At the DFT (r2SCAN) level, the (111) surface of Al3Si [Pm-3m] shows a work function of 4.09 eV.
According to DFT (r2SCAN), the (110) surface plane of CsCl-type AgSc has a work function of 3.66 eV.
At the RPBE level, the (0001) surface plane of shandite-type Pb2Pd3S2 shows a work function of 4.35 eV.
At the DFT (r2SCAN) level, the (212) surface of FeCo2Sn3 [Pmma] shows a work function of 4.43 eV.
At the DFT (r2SCAN) level, the (110) surface plane of orthorhombic Al2FeVHf2 [Cmcm] shows a work function of 3.89 eV.
According to r2SCAN+rVV10, the (0001) surface plane of rhombohedral Sn3Se4 [R-3m] has a work function of 5.27 eV.
According to r2SCAN+rVV10, the (100) surface plane of tetragonal Pd2LaSb2 [P4/nmm] has a work function of 4.21 eV.
At the DFT (r2SCAN) level, the (110) surface plane of tetragonal W3Ge4 [I4/mmm] shows a work function of 4.39 eV.
At the DFT (r2SCAN) level, the (111) surface plane of CrB-type niobium monoboride shows a work function of 4.17 eV. When NbB (Cmcm) is measured, the work function is 3.61 eV (298 K).
At the DFT (r2SCAN) level, the (501) surface plane of V-phase Ni4Ti4Si7 (no spin) shows a work function of 4.42 eV.
According to r2SCAN+rVV10, the (102) surface plane of tetragonal Pd2YSr [P4/mmm] has a work function of 2.93 eV.
According to DFT (r2SCAN), the (102) surface plane of tetragonal Ga2Nb5Sb [I4/mcm] has a work function of 4.07 eV.
At the DFT (r2SCAN) level, the (041) surface plane of orthorhombic Zn2NiBa [Cmcm] (no spin) shows a work function of 2.96 eV.
According to DFT (r2SCAN), the (113) surface plane of tetragonal In4Pd2Sc [P4/mmm] has a work function of 4.11 eV.
According to DFT (r2SCAN), the (100) surface plane of monoclinic RuAsSe [P2_1/c] has a work function of 4.95 eV.
At the DFT (r2SCAN) level, the (101) surface plane of orthorhombic GaFeMn [Pnma] shows a work function of 4.23 eV.
At the DFT (r2SCAN) level, the (110) surface plane of tetragonal Al3Ga2ZnTa2 [P-4m2] shows a work function of 4.22 eV.
According to r2SCAN+rVV10, the (110) surface plane of tetragonal CdRh2Lu3 [P4/mmm] has a work function of 3.81 eV.
According to r2SCAN+U+rVV10, the (001) surface plane of monoclinic hexavanadium tridecaoxide (V6O13) [C2/m] has a work function of 5.52 eV.
At the DFT (r2SCAN) level, the (100) surface plane of monoclinic Al7Mg2 [C2/m] shows a work function of 3.88 eV.
According to DFT (r2SCAN), the (114) surface plane of tetragonal Al2Pd5Y [I4/mmm] has a work function of 4.43 eV.
At the DFT (r2SCAN) level, the (100) surface of Fe5Ir [Cmmm] shows a work function of 4.87 eV.
According to DFT (r2SCAN), the (011) surface plane of orthorhombic ZnHf2N [Cmcm] has a work function of 3.77 eV.
According to DFT (r2SCAN), the (001) surface of Cu7Ag [Pmmm] has a work function of 4.29 eV.
At the DFT (r2SCAN) level, the (106) surface of Cu9SbAs2S12 [I-42m] shows a work function of 5.48 eV.
According to DFT (r2SCAN), the (101) surface plane of tetragonal Ti8Si [I4/mmm] has a work function of 4.06 eV.
At the r2SCAN+rVV10 level, the (110) surface plane of monoclinic InRh2Ba2 [C2/c] shows a work function of 2.13 eV.
According to r2SCAN+rVV10, the (001) surface plane of tetragonal Bi3Pb5 [I4/mcm] has a work function of 3.91 eV.
According to r2SCAN+rVV10, the (20-21) surface plane of hexagonal Zn3Cu2Ba [P6/mmm] has a work function of 2.99 eV.
At the DFT (r2SCAN) level, the (0001) surface plane of rhombohedral Ga3Dy [R-3m] shows a work function of 3.99 eV.
At the DFT (PBEsol) level, the (10-10) surface plane of hexagonal Ta5Si3N [P6_3/mcm] shows a work function of 4.80 eV.
According to DFT (r2SCAN), the (0001) surface plane of C40 chromium disilicide [P6_222] (no spin) has a work function of 4.17 eV. In experiments on CrSi2 (P6222), the work function is 3.9 eV (approximate mid-value of reported values).